Compound  Space group  Theory  Bandgap pressure coefficient α_P [meV/GPa]  Calculated bandgap volume deformation potential α_V [eV]  Calculated rate of change of the minimum vertical gap with the natural logarithm of volume [eV]  d ln M/d ln V  Bulk modulus B [GPa]
La₃BeCrS₇  P6₃  r2SCAN meta-GGA  -65.2  3.84  3.82  0.21  58.8